HSE06-D3(BJ)//r²SCAN+rVV10 with a ωB97M-V cluster correction predicts that the reaction O-H* + O-BH2* → (O)2BH* + H2 (later ligand exchange; following O-H* + BH3 → O-BH2* + H2; the grafted B is bonded to one O and one OH of the surface) on amorphous SiO2 with 4.1 OH per nm² (1.45 nm² cell) (remark: r2SCAN+rVV10 missed its lab check on barriers; one patch of a glass that a learned potential made) has an energy barrier of 1.17 eV and a back-reaction barrier from the surface-bound products of 2.14 eV.